First-principles data

Calculations on B on Si's site next to P on Si's site in beta-Si3N4 (P63/m) (in its lowest form at each charge) with DD-r²SCAN (remark: not checked against measurements) yield an algebraically smallest eigenvalue of Pij, the elastic dipole tensor, in the 0 charge state (positive if the crystal expands) of -17.8 eV, a middle principal value of the elastic dipole tensor Pij at q = 0 (positive = expands the crystal) of -16.8 eV and a largest principal value of the elastic dipole tensor in charge state 0 (positive for lattice expansion) of -15.9 eV. With HSE, we obtain for the hydrogen–palladium complex (H_{i}–Pd_{Si}) in diamond cubic Si (Fd-3m) (total magnetization (μB): 1 for q = 0, 0 for q = -1) (remark: the spin is unsure; such energies were too low in their lab check) a vertical emission energy for radiative electron capture at charge state 0 of 0.14 eV, a Franck-Condon photoionization energy for electron release from charge -1 of 0.52 eV, a vertical transition energy for radiative hole capture, initial charge state -1 of 0.62 eV and an E_abs for hole photoemission to the valence band from q = 0 (vertical) of 1.00 eV. With r²SCAN, we obtain for an O atom (bonded to 1 In, 1 Ga and 1 Zn; 3.00 Å from the defect) at an O vacancy holding one H (charge -1; as H on metal; the missing O was bonded to 2 Ga and 2 Zn; nearest metals Zn at 1.3 Å, Zn at 1.6 Å, Ga at 2.3 Å, In at 2.8 Å and Ga at 3.2 Å) in amorphous phase of InGaZnO4 (3 K/ps quench) (remark: such values missed their lab check; a learned potential made the glass; it may ionize in a larger cell; metals trap two of the electrons, and in HSE06 such forms are almost never as stable as charge +1) a ¹⁷O quadrupole coupling C_Q (eQV_zz/h) of 5.30 MHz and an asymmetry ηQ of the quadrupole coupling tensor of 0.69. With r²SCAN+SOC, we obtain for antiperovskite Y3InC (r2SCAN-optimized geometry) (remark: its Fermi surface is small, so slight doping could change this greatly) a ⟨vF⟩ of 2.74 ×10⁵ m/s. Calculations on a random distribution of Si on the Ni sublattice of Ni2Si (Pnma) (defect-to-lattice-site ratio 12.0:100, corresponding to 18% of the nickel positions) with r²SCAN on PBEsol geometries (remark: many defects may have changed form on relaxing; a cell changed shape, which a film might not allow) yield a g(EF), electronic density of states per atom at the Fermi level of 0.39 states/(eV atom). Calculations on the gas-phase dissociative electron attachment e⁻ + Hf(NMe2)2(OH)2 → Hf(NMe2)(OH)2⁻ + NMe2 with B2GP-PLYP-D3(BJ)//ωB97X-D3(BJ) (remark: not checked against measurements) yield a thermochemical threshold at 0 K of 3.66 eV. With RPBE, we obtain for the titanium–carbon complex (TiMo–CS) in 2H-MoS2 (2H polytype, at the measured lattice, charge -1, Cs symmetry, local vibrational mode: the 2nd highest of 3) a harmonic frequency of 613 cm-1. With ωB97M-V//ωB97X-D3(BJ), we obtain for the gas-phase dissociative ionization e⁻ + SiCl2(OMe2) → SiCl(OMe2) + Cl⁺ + 2 e⁻ (remark: not checked against measurements) a thermochemical threshold at 0 K of 17.52 eV. Calculations on an adsorbed layer of atomic hydrogen on TiSi2(131) (C54 phase, Si/Ti-terminated, cell axes a < b < c) (in-plane cell area 1.11 nm²) with optB88-vdW//rev-vdW-DF2 (remark: not checked against measurements; the surface itself rearranges) yield an E_f per adsorbate at 21.7 nm⁻² (average, referenced to H2(g)) of -0.10 eV and an E_f per adsorbate at 23.5 nm⁻² (average, referenced to H2(g)) of -0.05 eV. Calculations on (La,Al):ZrO2, tetragonal P42/nmc, 3.12% La plus 3.12% Al cation-site substitution with compensating vacancies on 1.56% of O sites (stress-free, Zr30LaAlO63 SQS supercell, one configuration) with DFT-LDA (remark: not checked against measurements) yield a minimum pseudocubic lattice parameter of 5.056 angstrom, an intermediate pseudocubic lattice constant of 5.063 angstrom and a longest edge of the pseudocubic cell of 5.076 angstrom. Calculations on Si-terminated fluorite CoSi2(111) with an ordered adlayer of one H atom per primitive surface cell (termination whose next layer down is (Co) at a depth of 0.77 Å, minimal surface unit cell) with PBEsol + Boltzmann transport (remark: the same calculation in r2SCAN missed its lab check on pure metals; the layer's order was imposed; the layer has no moiré or disorder to scatter from) yield a degree of diffuse electron scattering, 1 - p (0 when purely specular) of 0.332 and a resistivity size-effect coefficient per surface, Δρ × t, thick-film limit of 6.18 μΩ cm nm. With r²SCAN, we obtain for the N dopant at the O site of amorphous In-Ga-O with cation ratio In:Ga = 3:1 (-1 charge state, nitride N coordinated by one Ga (1.89 Å) and three In (2.11, 2.12, 2.18 Å)) (remark: a learned potential made the glass) a highest local vibrational mode frequency of the defect (harmonic, frozen host) of 662 cm-1 and a net atomic charge of that N from Bader analysis of -1.54 e. Calculations on the band of the Si-O stretch of O bonded to Hf and Si (mixed with the Hf-O stretch of O bonded to Hf and Si; motion of the slab's own bonds; one mode per cell) at the reacting site after the step O-HfCl3* + H2S → O-HfCl2(SH)* + HCl (earlier: HfCl4 binds at O-H and loses Cl as HCl) on (101) surface of α-cristobalite SiO2 with 4.9 Q³ silanols/nm² (in-plane cell area of 1.6 nm²) with rev-vdW-DF2 (remark: such values missed their lab check in r2SCAN+rVV10; the product may have lower forms) yield a harmonic vibrational frequency of 996 cm-1. With ωB97M-V/SMD//B3LYP-D4, we obtain for the aqueous cleavage of the Si-O bond of Si(C2H5)(OH)2-OSiH3 (a cluster model of a low-k film or a silane's monolayer) by F⁻ (3 additional explicit water molecules, 1 M etchant, associative mechanism) (remark: this method missed its lab check) a gas-phase electronic contribution to the activation free energy at 25 °C of -83.9 kJ/mol, a solvation part of ΔG_act (continuum model, T = 25 °C) of 68.6 kJ/mol, a ΔZPE term of the free-energy barrier ΔG‡ at 25 °C of 17.6 kJ/mol, a thermal enthalpy contribution to ΔG‡ at 25 °C of -6.7 kJ/mol and an entropy correction (-TΔS) to the Gibbs activation energy at 25 °C of 72.1 kJ/mol. With r²SCAN, we obtain for a free-standing 4.04 nm thick (100) film of Ir (Fm-3m) (21 atomic layers, 300 K, current along [011]) (remark: not checked against measurements; a lower magnetic state may have been missed) a ballistic conductance per unit width for a Fermi level shift of -0.2 eV of 84.7 G₀/nm, a ballistic conductance per unit width for a Fermi level shift of -0.1 eV of 85.7 G₀/nm, a ballistic conductance per unit width for a Fermi level shift of +0.1 eV of 89.5 G₀/nm and a ballistic conductance per unit width for a Fermi level shift of +0.2 eV of 91.0 G₀/nm. Calculations on the reaction MoF6 → MoF5* + F* at a full inhibitor layer of bis(dimethylamino)dimethylsilane (bound by SiMe2(NMe2)2 → SiC4H12N* + C2H6N*; 1.3 per nm²), less one molecule per cell, on bare (110) face of tungsten (A = 1.48 nm² per cell) with optB88-vdW//r²SCAN+rVV10 (remark: not checked against measurements) yield a ΔE, separated reactants → adsorbed products of -5.13 eV. Calculations on hydrogen-occupied oxygen vacancy (one H) in a-In-Ga-Zn-O, metal atomic ratio In:Ga:Zn = 1:1:4 (mean value over the sites) with DD-PBE0 (remark: a learned potential made the glass; not checked against measurements; in r2SCAN it would probably ionise first at some sites) yield a lowest Eb, metal-bound H → OH, single hop, charge +1 of 1.41 eV and a min. hopping barrier (single hop), H moving among metals, charge state +1 of 1.84 eV. With HSE06 on r²SCAN geometries, we obtain for an O atom (bonded to 1 Ga and 3 Zn; 3.95 Å from the defect) at interstitial H (charge -1; as a hydroxyl; nearest metals Ga at 2.3 Å, Zn at 2.4 Å, Zn at 2.5 Å, Zn at 2.5 Å and In at 3.1 Å) in amorphous 1:1:2 indium-gallium-zinc oxide (remark: such values missed their lab check; a learned potential made the glass; it may ionize in a larger cell; metals trap two of the electrons, and in HSE06 such forms are almost never as stable as charge +1) a ¹⁷O quadrupole coupling C_Q (eQV_zz/h) of 1.30 MHz. Calculations on gaseous W(CO)4(PF3) (name: tetracarbonyl(trifluorophosphine)tungsten) with ωB97X-D3(BJ) yield a maximum C–W–P valence angle of 175 degrees. Calculations on the breaking of the germanium–silicon bond of Ge(OSiH3)2(SiH3)-SiH3, a cluster mimicking SiGe covered by its native oxide, by the HF2⁻ ion in water (3 additional explicit water molecules, 1 M etchant, associative mechanism) with ωB97M-V/C-PCM//B3LYP-D4 (remark: this method missed its lab check; no saddle was found, so a constrained structure stands in for it) yield a ΔG_TS1 relative to the sum of the isolated reactants (Ge–F bond making, T = 25 °C) of 55.9 kJ/mol, a G(TS2) − G(separated reactants) for the Ge–Si bond-breaking step at 25 °C of 148.1 kJ/mol and a TS3 free energy relative to infinitely separated reactants (Ge–F bond-forming step with 2 H transfers, T = 25 °C) of 140.9 kJ/mol. With ωB97M-V/SMD//B3LYP-D4, we obtain for the aqueous cleavage of the Si-N bond of Si(NH2)2(OH)-N(SiH3)2 (a cluster model of silicon nitride) by water (3 further explicit waters, in pure water, an alternative to the lowest path found, associative path) (remark: this method missed its lab check; ωB97M-V's Si-N barriers are far below those from measured etch rates) an effective activation Gibbs energy at 25 °C (maximum rise above the lowest preceding minimum, reactants included) of 74.8 kJ/mol. With PBEsol on r²SCAN geometries, we obtain for silicon diffusing interstitially in Ta (P4_2/mnm) (remark: not checked against measurements) a dissolution energy of Si at the rate-limiting saddle point (reference: bulk silicon) of 2.24 eV. With ωB97M-V//ωB97X-D3(BJ), we obtain for gaseous NbF2Cl (name: chlorodifluoroniobium) a spin multiplicity of the ground state of 3. Calculations on the aqueous reaction of water with the InN model cluster In(OH)2(H2O)-NHIn(OH)2(H2O) that breaks the In–N bond (hydrolysis pathway, in pure water, 3 extra water molecules treated explicitly) with r²SCAN-D4/SMD//B3LYP-D4 (remark: this method missed its lab check; the metal has fewer neighbors than in many solids, so may react far more easily than its film; the metal may hold too few waters; ωB97M-V's barriers on metals are below measured ones; forms with a further bridge, which can be much lower, were left out) yield an effective activation Gibbs energy at 25 °C (maximum rise above the lowest preceding minimum, reactants included) of 59.7 kJ/mol and a per-bond log10 TST rate (rate in s⁻¹) in water alone at T = 25 °C of 2.3. With HSE06 on r²SCAN+rVV10 geometries, we obtain for perovskite SrHfO3 with 4 Ca for Sr in 8 formula units (one quasi-random cell, stress-free) (remark: not checked against measurements; the perovskite cell's tilts and polarity may come from its cation order) an energy with respect to 0.5 SrHfO3 + 0.5 CaHfO3 in their perovskite phases of 55.2 meV per formula unit. With BEEF-vdW on rev-vdW-DF2 geometries, we obtain for an ordered monolayer of the phosphonic acid C12H27O3P (R-PO(OH)2 → RPO3* + H2, R = dodecyl) on bare Cu(111) (3.64 molecules per nm², 1 per cell) (remark: not checked against measurements) a grafting energy per molecule from the vapour onto the ungrafted surface (favourable when negative) of -0.62 eV and a work function Φ of the uncoated substrate of 4.99 eV. Calculations on 4-layer MoSe2 with AbA BcB CbC BaB stacking (stacking listed bottom to top, anions in uppercase) with HSE06 on r²SCAN+rVV10 geometries (remark: not checked against measurements) yield a calculated bandgap of 1.54 eV. With PBEsol ΔSCF on HSE06 geometries, we obtain for an O atom (bonded to 2 Al at 1.78 to 1.90 Å and 1 In at 2.05 Å; 4.7 Å from the defect's centre; 1.4 Å into the amorphous Al2O3 from the interface) at an O vacancy (charge 0; 4.5 Å into the amorphous Al2O3 from the interface) in a stack of Al2O3 on In0.5Ga0.5As(001) (cation-term.) (remark: atoms' shifts narrowly missed their lab check; one small model of the interface; the alloy is an ordered stand-in) an oxygen 1s binding energy minus its average over the interior of the amorphous Al2O3 lacking the defect of -0.57 eV, an initial-state component of the O 1s binding-energy shift, referenced to the average peak position inside the pristine a-Al2O3 of 0.35 eV and a ΔBE(O 1s), final-state component, w.r.t. avg. BE inside defect-free a-Al2O3 of -0.92 eV. Calculations on the step in which adsorbed CH3C(C)C(C)CH and adsorbed O react to give adsorbed CH2C(C)C(C)CH and adsorbed OH on Ru(10-11) with harmonic transition-state theory on optB88-vdW//rev-vdW-DF2 (remark: the same calculation in rev-vdW-DF2 missed its lab check on barriers; the barrier may be too low, as DFT didn't follow the whole path) yield a log10 of the forward rate coefficient in s⁻¹ per surface site at 200 °C, for unit coverages of the reactants of 0.1, a log10 of the forward rate coefficient in s⁻¹ per surface site at 300 °C, for unit coverages of the reactants of 2.3, a log10 of the forward rate coefficient in s⁻¹ per surface site at 400 °C, for unit coverages of the reactants of 3.8 and a log10 of the reverse rate constant in s⁻¹ at 300 °C, per site at unit coverages of 5.8. Calculations on the gas-phase reaction As(OtBu)3 + NH3 → As(NH2)(OtBu)2 + tBuOH with ωB97M-V//PBE0-D3(BJ) (remark: not checked against measurements; the barrier from the reactants' complex may be much higher) yield a ΔH^‡ at 298 K for one step, referenced to isolated reactants of 152.8 kJ/mol, a single-step Gibbs energy of the transition state relative to separated reactants at 298 K and 1 bar of 202 kJ/mol, a single-step Gibbs energy of the transition state relative to separated reactants at 500 K and 1 bar of 234 kJ/mol and a single-step Gibbs energy of the transition state relative to separated reactants at 700 K and 1 bar of 266 kJ/mol. With r²SCAN+rVV10, we obtain for normal Al-O bond near the interface of a-Al2O3 on a-In3GaZn2O8 (0.0 Å into the amorphous Al2O3 from interface 1, total charge 0, reaction: among the atoms of Al-O + HF, a step that breaks Zn-O, Zn-O, O-H, O-Al and Al-O and forms Ga-O, Zn-O, Zn-O, Zn-O, O-H and Al-O) (remark: one path at one site in one model; a more direct path may be much lower; may include a change elsewhere in the stack; not checked against measurements) a transition-state energy, ETS, with the bare neutral site and HF in the gas phase as the energy zero of 0.10 eV. Calculations on the hydrogen–silicon complex (H_{i}–Si_{Al}) in α-Al2O3 (minimum-energy configuration at every charge state) with HSE (remark: not checked against measurements) yield a defect relaxation volume for q = 0 of 6.4 Å3, a biaxial strain coefficient of the formation energy, (001) plane, tensile strain positive, charge state q = 0 of -296 meV/%, a lowest slope of formation energy vs. tensile strain among defect orientations, uniaxial stress along [100], charge 0 of -208 meV/% and a highest slope of formation energy vs. tensile strain among defect orientations, uniaxial stress along [100], charge 0 of -41 meV/%.